Relaxed structures from a DFT study of Mn substituting for Al at the coincidence interface of RuAl(110) with N-terminated TiN(111)

They can include metastable forms and reference structures, such as a clean host or a free molecule. Learned potentials proposed many of the starting structures, and made any amorphous part.

A periodic cell (Al77MnN84Ru78Ti63, net moment 2.2 μB), relaxed in r2SCAN with the first 68 atoms held:
303
Lattice="-2.9827 8.4365 0 -17.8964 -4.2182 0 0.0428 -0.6317 20.9972" pbc="T T T"
Ti -6.276 -0.769 17.341
Ti -1.321 0.802 17.264
Ti -15.205 1.019 17.34
Ti -4.257 1.421 17.283
Ti -18.213 1.636 17.342
Ti -11.225 5.445 17.327
Ti -3.301 6.458 17.33
Ti -16.229 -4.036 17.393
Ti -11.24 -2.417 17.398
Ti -17.233 -1.185 17.447
Ti -9.238 -0.168 17.371
Ti -12.188 0.432 17.402
Ti -7.21 2.055 17.411
Ti -16.2 3.789 17.416
Ti -5.223 4.242 17.444
Ti -8.235 4.855 17.353
Ti -6.272 7.06 17.384
Ti -14.247 -1.791 17.511
Ti -10.185 2.658 17.452
Ti -13.209 3.204 17.458
Ti -2.273 3.633 17.485
N -17.883 -4.485 18.329
N -19.894 1.172 18.316
N -3.921 3.05 18.325
N -17.866 3.3 18.32
N -6.909 3.782 18.322
N -18.877 -1.853 18.401
N -2.942 0.342 18.428
N -14.887 2.618 18.404
N -9.933 4.431 18.433
N -4.916 5.973 18.383
N -15.898 -2.361 18.492
N -10.828 -0.698 18.526
N -16.986 0.495 18.493
N -5.899 0.877 18.505
N -8.864 1.602 18.53
N -11.845 2.06 18.506
N -12.892 4.904 18.521
N -12.853 -2.908 18.565
N -7.933 -1.406 18.616
N -13.88 -0.031 18.613
N -7.905 6.545 18.618
Ru -12.301 -0.96 19.931
Ru -15.267 -0.964 19.99
Ru -9.402 -0.799 20.03
Ru -6.415 -0.804 19.986
Al -1.974 1.276 20.005
Ru -18.279 -0.886 20.083
Ru -3.489 -0.833 20.1
Al -13.861 1.266 20.127
Ru -9.4 3.31 20.069
Ru -12.399 3.364 20.076
Al -10.833 5.459 20.068
Al -16.813 -3.007 20.161
Al -10.811 -3.02 20.215
Al -19.839 1.221 20.199
Al -16.813 1.253 20.227
Al -10.934 1.277 20.153
Al -7.927 1.266 20.227
Al -4.974 1.277 20.187
Ru -18.278 3.332 20.22
Ru -3.528 3.348 20.229
Ru -15.349 3.351 20.187
Ru -6.46 3.392 20.171
Al -7.901 5.463 20.235
Al -4.966 5.511 20.235
Ru -3.383 7.598 20.181
Al -13.825 -3.034 20.267
Ru -18.412 -2.356 1.167
Ru -15.411 -2.361 1.219
Ru -12.382 -2.334 1.228
Al -16.875 -0.255 1.249
Al -13.91 -0.259 1.246
Ru -15.364 1.835 1.179
Ru -12.413 1.835 1.158
Ru -9.448 1.836 1.208
Ru -18.372 1.866 1.206
Ru -6.46 1.866 1.218
Ru -3.457 1.897 1.181
Al -13.865 3.973 1.246
Al -10.919 3.967 1.206
Ru -12.385 6.114 1.185
Ru -9.461 6.098 1.155
Ru -6.48 6.095 1.244
Ru -3.478 6.083 1.211
Al -10.93 -0.243 1.263
Al -7.913 -0.238 1.277
Al -4.965 -0.228 1.272
Al -2.027 -0.237 1.263
Al -19.901 3.972 1.312
Al -16.863 3.973 1.319
Al -7.978 3.974 1.276
Al -4.989 3.988 1.347
Al -1.934 3.985 1.272
Al -16.917 -2.354 3.326
Al -13.901 -2.358 3.341
Al -10.898 -2.355 3.336
Ru -15.401 -0.249 3.341
Ru -12.413 -0.247 3.343
Al -19.871 1.873 3.341
Al -16.876 1.867 3.318
Al -13.902 1.86 3.32
Al -10.934 1.86 3.327
Al -7.935 1.866 3.341
Al -4.945 1.875 3.337
Al -1.986 1.871 3.329
Ru -12.404 3.968 3.32
Ru -9.449 3.972 3.332
Al -10.916 6.083 3.326
Al -7.966 6.084 3.332
Al -4.969 6.086 3.335
Ru -18.379 -0.236 3.36
Ru -9.426 -0.245 3.357
Ru -6.447 -0.239 3.352
Ru -3.478 -0.232 3.358
Ru -18.378 3.972 3.374
Ru -15.375 3.974 3.352
Ru -6.467 3.973 3.377
Ru -3.459 3.982 3.375
Ru -3.489 8.194 3.365
Ru -15.395 -2.355 5.435
Ru -12.395 -2.356 5.443
Ru -9.424 -2.357 5.444
Ru -15.41 1.869 5.446
Ru -12.428 1.869 5.429
Ru -9.417 1.872 5.424
Ru -9.437 6.083 5.446
Ru -6.449 6.09 5.442
Ru -18.403 -2.345 5.455
Al -16.897 -0.244 5.471
Al -13.909 -0.244 5.459
Al -10.921 -0.24 5.454
Al -7.915 -0.239 5.467
Al -4.967 -0.242 5.474
Al -2.004 -0.234 5.464
Ru -18.397 1.87 5.483
Ru -6.435 1.873 5.467
Ru -3.485 1.878 5.48
Al -19.878 3.987 5.462
Al -16.865 3.979 5.474
Al -13.897 3.972 5.472
Al -10.938 3.97 5.461
Al -7.946 3.981 5.461
Al -4.949 3.987 5.476
Al -1.986 3.979 5.482
Ru -3.454 6.095 5.477
Al -16.906 -2.356 7.479
Al -10.876 -2.353 7.542
Al -13.87 -2.334 7.499
Al -13.953 1.861 7.53
Al -10.894 1.859 7.454
Al -7.905 1.869 7.524
Al -2.029 1.879 7.548
Al -10.918 6.07 7.527
Al -7.968 6.08 7.521
Al -4.951 6.09 7.545
Ru -9.404 -0.252 7.552
Ru -6.423 -0.257 7.645
Ru -3.496 -0.268 7.615
Ru -0.515 -0.258 7.566
Ru -18.424 -0.201 7.618
Ru -15.413 -0.24 7.591
Ru -12.405 -0.234 7.587
Mn -19.873 1.89 7.572
Al -16.904 1.878 7.558
Al -4.971 1.868 7.593
Ru -12.43 3.95 7.619
Ru -18.371 3.974 7.582
Ru -15.375 3.986 7.634
Ru -9.423 3.977 7.581
Ru -6.431 4.005 7.593
Ru -3.464 4.022 7.645
Al -19.911 4.023 9.532
Ru -12.452 -2.378 9.626
Ru -18.394 -2.349 9.589
Ru -15.459 -2.344 9.573
Al -16.919 -0.266 9.569
Al -10.873 -0.294 9.559
Al -7.94 -0.252 9.562
Al -13.901 -0.227 9.595
Al -2.047 -0.201 9.581
Ru -9.379 1.819 9.626
Ru -12.318 1.864 9.567
Al -10.868 3.933 9.609
Al -7.912 3.944 9.57
Al -4.912 3.935 9.648
Al -16.919 4.008 9.643
Ru -9.369 -2.392 9.697
Al -5.008 -0.247 9.727
Ru -15.455 1.882 9.712
Ru -6.439 1.899 9.726
Ru -3.442 1.852 9.713
Al -1.983 3.955 9.677
Ru -18.45 1.945 9.802
Al -13.869 3.939 9.787
Ru -9.427 6.013 9.81
Ru -6.442 6.011 9.767
Ru -3.533 6.176 9.865
N -7.937 -1.338 11.177
N -0.006 -0.335 11.23
N -1.958 5.243 11.186
N -7.912 6.612 11.183
N -2.952 0.304 11.271
N -16.764 0.496 11.303
N -3.995 3.149 11.288
N -17.845 3.348 11.302
N -6.979 3.603 11.268
N -9.943 4.329 11.29
N -5.017 5.899 11.276
N -18.849 -1.63 11.385
N -10.931 -0.769 11.408
N -5.909 0.775 11.363
N -14.864 2.842 11.398
N -12.901 4.864 11.367
N -12.876 -2.968 11.469
N -15.875 -2.316 11.477
N -13.848 -0.185 11.479
N -8.933 1.422 11.474
N -11.922 2.155 11.471
Ti -10.62 0.963 12.349
Ti -13.571 1.574 12.307
Ti -2.631 2.002 12.336
Ti -5.656 2.547 12.346
Ti -19.489 2.772 12.291
Ti -14.529 -3.412 12.405
Ti -17.54 -2.802 12.378
Ti -9.571 -1.853 12.413
Ti -7.607 0.35 12.442
Ti -16.507 2.171 12.352
Ti -8.632 3.151 12.384
Ti -3.657 4.775 12.394
Ti -6.604 5.373 12.425
Ti -4.602 7.618 12.395
Ti -12.542 -1.252 12.467
Ti -15.527 -0.649 12.452
Ti -4.618 -0.238 12.469
Ti -18.53 -0.037 12.463
Ti -11.586 3.785 12.511
Ti -14.521 4.403 12.532
Ti -9.565 5.975 12.456
N -1.314 0.843 13.637
N -18.192 1.662 13.632
N -2.295 3.658 13.647
N -5.279 4.229 13.637
N -3.288 6.454 13.607
N -6.277 7.036 13.641
N -16.223 -4.015 13.671
N -11.218 -2.378 13.749
N -14.211 -1.805 13.744
N -17.198 -1.179 13.69
N -6.277 -0.794 13.685
N -9.25 -0.19 13.715
N -12.222 0.428 13.738
N -15.202 1.046 13.696
N -4.285 1.443 13.655
N -7.261 2.021 13.68
N -10.238 2.626 13.715
N -13.212 3.227 13.743
N -16.204 3.838 13.736
N -8.253 4.834 13.652
N -11.227 5.464 13.692
Ti -17.866 -4.544 14.817
Ti -2.969 0.263 14.84
Ti -15.884 -2.304 14.932
Ti -18.878 -1.712 14.868
Ti -7.905 -1.325 14.908
Ti -10.861 -0.723 14.929
Ti -13.874 -0.131 14.937
Ti -16.87 0.494 14.898
Ti -5.948 0.878 14.888
Ti -19.865 1.117 14.86
Ti -8.914 1.496 14.927
Ti -11.902 2.095 14.937
Ti -14.861 2.699 14.929
Ti -3.94 3.11 14.857
Ti -17.857 3.293 14.865
Ti -6.93 3.709 14.868
Ti -9.896 4.327 14.908
Ti -4.981 5.929 14.867
Ti -7.939 6.53 14.888
Ti -12.892 -2.905 14.98
Ti -12.874 4.943 14.954
N -1.643 -0.852 16.046
N -14.534 -3.434 16.127
N -17.536 -2.851 16.062
N -4.616 -0.258 16.103
N -18.538 -0.06 16.1
N -7.591 0.371 16.145
N -13.547 1.546 16.149
N -2.631 1.978 16.053
N -16.541 2.164 16.105
N -5.605 2.58 16.08
N -19.53 2.793 16.052
N -8.582 3.184 16.116
N -11.557 3.763 16.14
N -3.621 4.778 16.057
N -6.594 5.396 16.08
N -9.566 6 16.111
N -9.567 -1.83 16.155
N -12.555 -1.249 16.189
N -15.546 -0.675 16.167
N -10.564 0.976 16.159
N -14.529 4.361 16.157

A periodic cell (Al77MnN84Ru78Ti63, net moment 3.2 μB), relaxed in r2SCAN with the first 68 atoms held:
303
Lattice="-2.9827 8.4365 0 -17.8964 -4.2182 0 0.0428 -0.6317 20.9972" pbc="T T T"
Ti -6.276 -0.769 17.341
Ti -1.321 0.802 17.264
Ti -15.205 1.019 17.34
Ti -4.257 1.421 17.283
Ti -18.213 1.636 17.342
Ti -11.225 5.445 17.327
Ti -3.301 6.458 17.33
Ti -16.229 -4.036 17.393
Ti -11.24 -2.417 17.398
Ti -17.233 -1.185 17.447
Ti -9.238 -0.168 17.371
Ti -12.188 0.432 17.402
Ti -7.21 2.055 17.411
Ti -16.2 3.789 17.416
Ti -5.223 4.242 17.444
Ti -8.235 4.855 17.353
Ti -6.272 7.06 17.384
Ti -14.247 -1.791 17.511
Ti -10.185 2.658 17.452
Ti -13.209 3.204 17.458
Ti -2.273 3.633 17.485
N -17.883 -4.485 18.329
N -19.894 1.172 18.316
N -3.921 3.05 18.325
N -17.866 3.3 18.32
N -6.909 3.782 18.322
N -18.877 -1.853 18.401
N -2.942 0.342 18.428
N -14.887 2.618 18.404
N -9.933 4.431 18.433
N -4.916 5.973 18.383
N -15.898 -2.361 18.492
N -10.828 -0.698 18.526
N -16.986 0.495 18.493
N -5.899 0.877 18.505
N -8.864 1.602 18.53
N -11.845 2.06 18.506
N -12.892 4.904 18.521
N -12.853 -2.908 18.565
N -7.933 -1.406 18.616
N -13.88 -0.031 18.613
N -7.905 6.545 18.618
Ru -12.301 -0.96 19.931
Ru -15.267 -0.964 19.99
Ru -9.402 -0.799 20.03
Ru -6.415 -0.804 19.986
Al -1.974 1.276 20.005
Ru -18.279 -0.886 20.083
Ru -3.489 -0.833 20.1
Al -13.861 1.266 20.127
Ru -9.4 3.31 20.069
Ru -12.399 3.364 20.076
Al -10.833 5.459 20.068
Al -16.813 -3.007 20.161
Al -10.811 -3.02 20.215
Al -19.839 1.221 20.199
Al -16.813 1.253 20.227
Al -10.934 1.277 20.153
Al -7.927 1.266 20.227
Al -4.974 1.277 20.187
Ru -18.278 3.332 20.22
Ru -3.528 3.348 20.229
Ru -15.349 3.351 20.187
Ru -6.46 3.392 20.171
Al -7.901 5.463 20.235
Al -4.966 5.511 20.235
Ru -3.383 7.598 20.181
Al -13.825 -3.034 20.267
Ru -15.409 -2.352 1.218
Ru -18.41 -2.349 1.165
Ru -12.381 -2.329 1.228
Al -13.907 -0.253 1.245
Al -16.872 -0.247 1.245
Ru -15.363 1.841 1.181
Ru -12.412 1.841 1.158
Ru -9.447 1.841 1.208
Ru -18.37 1.872 1.206
Ru -6.459 1.871 1.218
Ru -3.456 1.901 1.179
Al -13.864 3.979 1.246
Al -10.918 3.973 1.206
Ru -12.384 6.118 1.184
Ru -9.461 6.103 1.154
Ru -6.478 6.101 1.246
Ru -3.477 6.089 1.211
Al -10.931 -0.238 1.262
Al -7.913 -0.233 1.274
Al -4.965 -0.224 1.268
Al -2.025 -0.233 1.256
Al -19.898 3.977 1.304
Al -16.861 3.979 1.318
Al -7.978 3.979 1.275
Al -4.988 3.994 1.346
Al -1.933 3.991 1.266
Al -16.911 -2.342 3.324
Al -13.894 -2.345 3.341
Al -10.896 -2.345 3.336
Ru -15.398 -0.235 3.338
Ru -12.41 -0.235 3.344
Ru -6.446 -0.228 3.345
Ru -3.474 -0.223 3.349
Al -19.87 1.885 3.34
Al -16.879 1.88 3.326
Al -13.897 1.871 3.321
Al -10.931 1.872 3.327
Al -7.934 1.878 3.341
Al -4.946 1.886 3.338
Al -1.987 1.883 3.326
Ru -12.402 3.979 3.32
Ru -9.447 3.985 3.331
Al -10.915 6.095 3.327
Al -7.966 6.095 3.333
Al -4.961 6.095 3.345
Ru -18.376 -0.229 3.35
Ru -9.426 -0.234 3.353
Ru -18.377 3.992 3.368
Ru -15.373 3.984 3.353
Ru -6.465 3.985 3.375
Ru -3.454 3.987 3.368
Ru -3.484 8.212 3.35
Ru -18.399 -2.326 5.44
Ru -15.393 -2.337 5.43
Ru -12.39 -2.341 5.446
Ru -9.421 -2.344 5.444
Al -1.993 -0.216 5.446
Ru -15.398 1.885 5.446
Ru -12.421 1.883 5.431
Ru -9.414 1.888 5.425
Ru -6.455 6.111 5.448
Al -16.892 -0.223 5.468
Al -13.904 -0.231 5.459
Al -10.914 -0.226 5.457
Al -7.92 -0.224 5.452
Al -4.966 -0.222 5.451
Ru -18.376 1.892 5.458
Ru -6.434 1.887 5.47
Ru -3.48 1.892 5.476
Al -19.877 4.001 5.457
Al -16.862 3.997 5.476
Al -13.891 3.987 5.473
Al -10.933 3.986 5.46
Al -7.942 3.996 5.458
Al -4.95 4.002 5.469
Al -1.983 4.003 5.476
Ru -9.434 6.101 5.451
Ru -3.467 6.109 5.456
Al -16.911 -2.323 7.476
Al -13.872 -2.325 7.501
Al -10.868 -2.337 7.544
Al -13.945 1.877 7.53
Al -10.883 1.871 7.457
Al -7.901 1.891 7.525
Al -2.014 1.9 7.534
Al -10.916 6.085 7.527
Al -7.965 6.096 7.533
Al -4.949 6.114 7.532
Ru -18.411 -0.182 7.606
Ru -15.404 -0.22 7.593
Ru -12.395 -0.22 7.588
Ru -9.385 -0.237 7.555
Ru -6.412 -0.235 7.625
Ru -3.512 -0.24 7.602
Ru -0.518 -0.228 7.563
Al -19.874 1.912 7.553
Al -16.904 1.904 7.552
Al -4.967 1.902 7.597
Ru -18.367 4.009 7.584
Ru -15.366 4.001 7.635
Ru -12.421 3.964 7.621
Ru -9.416 3.995 7.581
Ru -6.431 4.027 7.595
Ru -3.474 4.035 7.642
Al -19.919 4.064 9.533
Ru -12.444 -2.359 9.626
Ru -18.401 -2.308 9.595
Ru -15.465 -2.313 9.578
Al -10.861 -0.276 9.559
Al -16.924 -0.224 9.568
Al -13.893 -0.208 9.595
Al -7.913 -0.233 9.574
Al -2.037 -0.169 9.564
Ru -9.367 1.837 9.628
Ru -12.308 1.88 9.567
Al -16.919 4.029 9.646
Al -10.859 3.951 9.605
Al -7.903 3.975 9.578
Al -1.98 3.994 9.648
Ru -9.353 -2.37 9.705
Ru -15.448 1.903 9.705
Ru -6.438 1.922 9.732
Ru -3.43 1.877 9.699
Al -4.911 3.972 9.658
Mn -4.969 -0.201 9.753
Ru -18.471 1.987 9.79
Al -13.86 3.957 9.787
Ru -9.399 6.037 9.817
Ru -6.446 6.069 9.761
Ru -3.544 6.211 9.871
N -7.949 -1.331 11.188
N -0.003 -0.343 11.24
N -1.951 5.238 11.184
N -7.92 6.54 11.22
N -2.956 0.297 11.256
N -16.757 0.482 11.323
N -3.988 3.145 11.287
N -17.836 3.349 11.307
N -6.985 3.581 11.27
N -9.942 4.327 11.287
N -5.018 5.869 11.265
N -18.845 -1.645 11.402
N -10.936 -0.771 11.403
N -5.945 0.786 11.375
N -14.863 2.838 11.4
N -12.902 4.865 11.364
N -12.875 -2.972 11.465
N -15.87 -2.321 11.479
N -13.849 -0.187 11.479
N -8.938 1.416 11.479
N -11.925 2.15 11.475
Ti -13.574 1.57 12.312
Ti -2.627 1.994 12.335
Ti -5.648 2.54 12.344
Ti -19.485 2.768 12.287
Ti -14.524 -3.42 12.411
Ti -17.533 -2.812 12.376
Ti -9.571 -1.856 12.412
Ti -10.625 0.961 12.352
Ti -16.506 2.168 12.354
Ti -8.636 3.142 12.39
Ti -3.653 4.766 12.394
Ti -6.61 5.364 12.423
Ti -4.602 7.612 12.382
Ti -12.542 -1.256 12.466
Ti -15.524 -0.653 12.456
Ti -4.621 -0.244 12.457
Ti -18.523 -0.04 12.457
Ti -7.614 0.346 12.457
Ti -11.591 3.782 12.51
Ti -14.523 4.4 12.535
Ti -9.564 5.964 12.466
N -1.316 0.832 13.635
N -4.287 1.436 13.649
N -18.193 1.657 13.633
N -2.295 3.652 13.647
N -5.279 4.222 13.641
N -3.289 6.448 13.606
N -6.279 7.029 13.635
N -16.222 -4.021 13.673
N -11.221 -2.38 13.75
N -14.209 -1.809 13.747
N -17.198 -1.186 13.693
N -6.277 -0.8 13.686
N -9.255 -0.192 13.72
N -12.224 0.424 13.741
N -15.201 1.042 13.7
N -7.263 2.019 13.687
N -10.241 2.622 13.717
N -13.213 3.225 13.744
N -16.203 3.835 13.738
N -8.253 4.826 13.66
N -11.232 5.459 13.695
Ti -17.868 -4.549 14.814
Ti -2.974 0.259 14.835
Ti -15.884 -2.309 14.935
Ti -18.88 -1.716 14.867
Ti -7.908 -1.329 14.91
Ti -10.863 -0.726 14.93
Ti -13.875 -0.134 14.938
Ti -16.87 0.49 14.899
Ti -5.951 0.873 14.889
Ti -19.865 1.112 14.86
Ti -8.919 1.493 14.933
Ti -11.902 2.094 14.936
Ti -14.862 2.696 14.93
Ti -3.941 3.103 14.859
Ti -17.858 3.289 14.867
Ti -6.929 3.703 14.874
Ti -9.899 4.322 14.911
Ti -4.983 5.924 14.867
Ti -7.942 6.526 14.89
Ti -12.893 -2.907 14.981
Ti -12.876 4.941 14.954
N -1.644 -0.854 16.044
N -14.534 -3.436 16.129
N -17.537 -2.854 16.061
N -4.616 -0.261 16.103
N -18.539 -0.063 16.1
N -7.593 0.369 16.147
N -13.548 1.545 16.149
N -2.631 1.974 16.052
N -16.541 2.162 16.106
N -5.605 2.576 16.081
N -19.531 2.79 16.052
N -8.583 3.182 16.117
N -11.559 3.762 16.141
N -3.622 4.775 16.055
N -6.594 5.394 16.081
N -9.567 5.998 16.112
N -9.569 -1.831 16.157
N -12.556 -1.25 16.191
N -15.546 -0.677 16.167
N -10.566 0.975 16.161
N -14.529 4.36 16.158

A periodic cell (Al77MnN84Ru78Ti63, net moment 2.9 μB), relaxed in r2SCAN with the first 68 atoms held:
303
Lattice="-2.9827 8.4365 0 -17.8964 -4.2182 0 0.0428 -0.6317 20.9972" pbc="T T T"
Ti -6.276 -0.769 17.341
Ti -1.321 0.802 17.264
Ti -15.205 1.019 17.34
Ti -4.257 1.421 17.283
Ti -18.213 1.636 17.342
Ti -11.225 5.445 17.327
Ti -3.301 6.458 17.33
Ti -16.229 -4.036 17.393
Ti -11.24 -2.417 17.398
Ti -17.233 -1.185 17.447
Ti -9.238 -0.168 17.371
Ti -12.188 0.432 17.402
Ti -7.21 2.055 17.411
Ti -16.2 3.789 17.416
Ti -5.223 4.242 17.444
Ti -8.235 4.855 17.353
Ti -6.272 7.06 17.384
Ti -14.247 -1.791 17.511
Ti -10.185 2.658 17.452
Ti -13.209 3.204 17.458
Ti -2.273 3.633 17.485
N -17.883 -4.485 18.329
N -19.894 1.172 18.316
N -3.921 3.05 18.325
N -17.866 3.3 18.32
N -6.909 3.782 18.322
N -18.877 -1.853 18.401
N -2.942 0.342 18.428
N -14.887 2.618 18.404
N -9.933 4.431 18.433
N -4.916 5.973 18.383
N -15.898 -2.361 18.492
N -10.828 -0.698 18.526
N -16.986 0.495 18.493
N -5.899 0.877 18.505
N -8.864 1.602 18.53
N -11.845 2.06 18.506
N -12.892 4.904 18.521
N -12.853 -2.908 18.565
N -7.933 -1.406 18.616
N -13.88 -0.031 18.613
N -7.905 6.545 18.618
Ru -12.301 -0.96 19.931
Ru -15.267 -0.964 19.99
Ru -9.402 -0.799 20.03
Ru -6.415 -0.804 19.986
Al -1.974 1.276 20.005
Ru -18.279 -0.886 20.083
Ru -3.489 -0.833 20.1
Al -13.861 1.266 20.127
Ru -9.4 3.31 20.069
Ru -12.399 3.364 20.076
Al -10.833 5.459 20.068
Al -16.813 -3.007 20.161
Al -10.811 -3.02 20.215
Al -19.839 1.221 20.199
Al -16.813 1.253 20.227
Al -10.934 1.277 20.153
Al -7.927 1.266 20.227
Al -4.974 1.277 20.187
Ru -18.278 3.332 20.22
Ru -3.528 3.348 20.229
Ru -15.349 3.351 20.187
Ru -6.46 3.392 20.171
Al -7.901 5.463 20.235
Al -4.966 5.511 20.235
Ru -3.383 7.598 20.181
Al -13.825 -3.034 20.267
Ru -18.413 -2.357 1.166
Ru -15.412 -2.36 1.217
Ru -12.383 -2.336 1.227
Al -16.877 -0.254 1.242
Al -13.91 -0.259 1.241
Ru -15.366 1.834 1.18
Ru -12.413 1.834 1.157
Ru -9.448 1.834 1.208
Ru -18.373 1.865 1.206
Ru -6.46 1.865 1.22
Ru -3.458 1.893 1.182
Al -13.866 3.972 1.246
Al -10.92 3.966 1.206
Ru -12.385 6.112 1.184
Ru -9.462 6.096 1.155
Ru -6.48 6.094 1.247
Ru -3.48 6.082 1.212
Al -10.93 -0.245 1.26
Al -7.912 -0.239 1.275
Al -4.967 -0.231 1.272
Al -2.029 -0.24 1.26
Al -19.902 3.97 1.308
Al -16.864 3.972 1.318
Al -7.979 3.972 1.276
Al -4.99 3.986 1.347
Al -1.938 3.984 1.264
Al -16.92 -2.356 3.324
Al -13.9 -2.358 3.34
Al -10.899 -2.359 3.336
Ru -18.385 -0.245 3.345
Ru -15.406 -0.25 3.33
Ru -12.414 -0.25 3.335
Al -19.874 1.871 3.342
Al -16.885 1.866 3.328
Al -13.903 1.857 3.319
Al -10.935 1.856 3.327
Al -7.939 1.863 3.344
Al -4.949 1.871 3.34
Al -1.992 1.867 3.33
Ru -12.405 3.964 3.32
Ru -9.451 3.968 3.332
Al -10.92 6.079 3.328
Al -7.972 6.08 3.332
Al -4.964 6.081 3.346
Ru -9.424 -0.249 3.353
Ru -6.449 -0.243 3.354
Ru -3.48 -0.239 3.358
Ru -18.383 3.978 3.369
Ru -15.378 3.969 3.352
Ru -6.469 3.97 3.378
Ru -3.459 3.973 3.37
Ru -3.492 8.197 3.357
Ru -18.406 -2.353 5.449
Ru -15.405 -2.36 5.428
Ru -12.395 -2.363 5.444
Ru -9.429 -2.363 5.447
Al -13.912 -0.255 5.431
Al -10.918 -0.244 5.437
Ru -15.403 1.863 5.45
Ru -12.432 1.863 5.431
Ru -9.425 1.868 5.429
Ru -9.443 6.08 5.45
Ru -6.462 6.085 5.443
Al -16.909 -0.248 5.452
Al -7.923 -0.243 5.47
Al -4.972 -0.244 5.475
Al -2.005 -0.242 5.467
Ru -18.381 1.869 5.462
Ru -6.439 1.868 5.47
Ru -3.484 1.872 5.481
Al -19.884 3.976 5.461
Al -16.866 3.974 5.473
Al -13.899 3.968 5.473
Al -10.943 3.966 5.463
Al -7.953 3.974 5.462
Al -4.953 3.979 5.475
Al -1.985 3.978 5.478
Ru -3.473 6.085 5.458
Al -13.888 -2.351 7.485
Al -10.887 -2.359 7.546
Al -16.911 -2.35 7.482
Al -13.95 1.855 7.542
Al -10.914 1.851 7.46
Al -7.911 1.864 7.524
Al -10.927 6.068 7.533
Al -7.977 6.075 7.524
Al -4.955 6.083 7.537
Ru -9.422 -0.256 7.553
Ru -6.431 -0.26 7.646
Ru -3.504 -0.276 7.616
Ru -0.518 -0.263 7.575
Ru -18.412 -0.217 7.611
Ru -15.395 -0.24 7.567
Ru -12.432 -0.247 7.561
Al -19.87 1.879 7.557
Al -16.907 1.874 7.551
Al -4.968 1.871 7.594
Al -2.022 1.864 7.554
Ru -12.435 3.946 7.625
Ru -18.371 3.982 7.587
Ru -9.433 3.971 7.585
Ru -6.44 4.003 7.594
Ru -3.471 4.005 7.644
Ru -15.374 3.977 7.655
Al -19.906 4.025 9.535
Ru -18.386 -2.363 9.607
Ru -12.477 -2.364 9.612
Ru -15.447 -2.307 9.569
Al -16.923 -0.272 9.558
Al -10.901 -0.304 9.56
Al -7.95 -0.258 9.562
Mn -13.912 -0.232 9.637
Al -2.051 -0.211 9.58
Ru -12.329 1.831 9.572
Ru -9.389 1.813 9.622
Al -10.881 3.924 9.616
Al -7.92 3.938 9.572
Al -4.908 3.929 9.644
Al -16.936 4.011 9.649
Ru -9.384 -2.395 9.703
Al -5.016 -0.255 9.726
Ru -15.478 1.84 9.709
Ru -3.443 1.84 9.721
Ru -6.446 1.895 9.726
Al -1.977 3.939 9.669
Ru -18.458 1.946 9.806
Al -13.87 3.913 9.804
Ru -9.435 6.008 9.81
Ru -6.441 6.004 9.766
Ru -3.541 6.169 9.865
N -7.935 -1.338 11.18
N 0 -0.322 11.234
N -1.959 5.239 11.18
N -7.912 6.612 11.18
N -2.947 0.302 11.274
N -16.765 0.506 11.295
N -3.997 3.147 11.29
N -17.836 3.348 11.307
N -6.979 3.604 11.267
N -9.945 4.328 11.29
N -5.014 5.904 11.27
N -18.853 -1.63 11.391
N -10.913 -0.769 11.415
N -5.909 0.775 11.362
N -14.85 2.831 11.386
N -12.898 4.86 11.369
N -12.867 -2.972 11.466
N -15.877 -2.326 11.478
N -13.829 -0.161 11.507
N -8.931 1.426 11.473
N -11.92 2.158 11.478
Ti -10.614 0.966 12.347
Ti -13.559 1.575 12.35
Ti -2.632 2.002 12.338
Ti -5.656 2.548 12.344
Ti -19.488 2.778 12.288
Ti -14.523 -3.417 12.411
Ti -17.537 -2.798 12.383
Ti -9.568 -1.856 12.421
Ti -15.517 -0.647 12.407
Ti -7.606 0.35 12.44
Ti -16.497 2.173 12.356
Ti -8.632 3.152 12.386
Ti -3.654 4.775 12.394
Ti -6.602 5.374 12.426
Ti -4.602 7.623 12.397
Ti -12.529 -1.263 12.462
Ti -4.616 -0.238 12.467
Ti -18.536 -0.033 12.46
Ti -11.582 3.783 12.517
Ti -14.516 4.397 12.528
Ti -9.565 5.976 12.455
N -1.313 0.845 13.64
N -18.191 1.663 13.631
N -2.294 3.66 13.646
N -5.278 4.23 13.636
N -3.286 6.456 13.606
N -6.275 7.037 13.64
N -16.221 -4.015 13.671
N -11.215 -2.38 13.748
N -14.209 -1.802 13.74
N -17.193 -1.174 13.686
N -6.276 -0.794 13.685
N -9.246 -0.189 13.717
N -12.217 0.426 13.744
N -15.203 1.043 13.698
N -4.285 1.443 13.655
N -7.26 2.022 13.68
N -10.235 2.626 13.717
N -16.201 3.838 13.733
N -8.25 4.836 13.651
N -11.223 5.464 13.695
N -13.209 3.229 13.751
Ti -17.864 -4.543 14.818
Ti -2.969 0.262 14.841
Ti -15.881 -2.303 14.929
Ti -18.884 -1.712 14.872
Ti -7.902 -1.324 14.909
Ti -10.863 -0.719 14.928
Ti -13.878 -0.134 14.941
Ti -16.865 0.493 14.893
Ti -5.947 0.879 14.888
Ti -19.863 1.118 14.86
Ti -8.912 1.497 14.927
Ti -11.898 2.094 14.943
Ti -14.862 2.704 14.932
Ti -3.94 3.113 14.855
Ti -17.857 3.292 14.865
Ti -6.928 3.71 14.869
Ti -9.894 4.329 14.909
Ti -4.98 5.93 14.867
Ti -7.936 6.531 14.887
Ti -12.887 -2.907 14.98
Ti -12.873 4.943 14.955
N -1.642 -0.852 16.047
N -14.533 -3.433 16.126
N -17.536 -2.849 16.06
N -4.616 -0.258 16.104
N -18.537 -0.059 16.099
N -7.59 0.371 16.146
N -13.547 1.546 16.149
N -2.631 1.979 16.054
N -16.541 2.163 16.105
N -5.605 2.58 16.08
N -19.529 2.794 16.052
N -8.58 3.185 16.116
N -11.555 3.764 16.141
N -3.62 4.778 16.057
N -6.593 5.396 16.08
N -9.564 6.001 16.112
N -9.566 -1.829 16.155
N -12.555 -1.249 16.189
N -15.546 -0.676 16.166
N -10.563 0.976 16.161
N -14.528 4.361 16.159
